First-principles data

With DFT (PBEsol), we obtain for the (001) surface plane of Ag4Zn2Ga5 [C2/m, monoclinic] (12.6 Å film) a work function of 4.51 eV.
With PBEsol+SOC, we obtain for the (11-20) surface plane of UV2O6 [P-31m, trigonal] (4.9 Å film) (remark: doubtful) a work function of 4.82 eV.
With HISS, we obtain for the (110) surface plane of HfTi3Mn2 [P4/mmm, tetragonal] (8.5 Å film) (remark: doubtful: a missing or small moment may come from starting with too little spin, or none) a work function of 4.20 eV.
Calculations on the (110) surface plane of Mg3Sc4Rh [P4/mmm, tetragonal] (11.5 Å film) with r2SCAN+D3(BJ)-ATM (remark: doubtful: the cells may be in different spin or electronic states, so their differences needn't come from the stated change) yield a work function of 3.52 eV.
With r2SCAN+D3(BJ)-ATM, we obtain for the (10-10) surface plane of Mg5Bi [R32, rhombohedral] (9.6 Å film) a work function of 3.53 eV.
Calculations on the (010) surface plane of Ru3Pt2Ag [Cm, monoclinic] (8.1 Å film) with DFT (PBEsol) yield a work function of 4.74 eV.
Calculations on a (010)-oriented film of Ru2CuAl3 (about 12 Å thick ({110} on the underlying cubic axes), with Ir for the outermost Ru) with BLYP yield a work function of 4.20 eV.
With DFT (PBEsol), we obtain for the (001) surface plane of Mg4La3 [I4/mmm, tetragonal] (16.5 Å film) a work function of 2.94 eV.